With PET-OMat-S+D3(BJ) (machine-learned potential), we obtain for MgS (magnesium sulfide) (R3m) a lattice thermal conductivity (κxx + κyy + κzz)/3 at 300 K of 20.62 W/(m K), a lattice thermal conductivity perpendicular to the c axis at 300 K of 21.45 W/(m K), a c-axis component of the lattice thermal conductivity tensor at 300 K of 18.95 W/(m K) and an isotropic average of the lattice thermal conductivity tensor at 300 K in the absence of isotopic disorder of 21.46 W/(m K).